First-principles data

monoclinic NbTaLuYO8 (space group P2); r²SCAN; average Lu-site bond length (6 nearest neighbors) 2.293 Å
trigonal Ga2InLuO6 (space group P-3m1), using the ScInGa2O6 cell parameters; GGA-PBEsol (remark: doubtful); average Lu-site bond length (6 nearest neighbors) 2.170 Å
GaLu3O6 (space group R3); GGA-PBEsol (remark: doubtful); average Lu-site bond length (6 nearest neighbors) 2.206 Å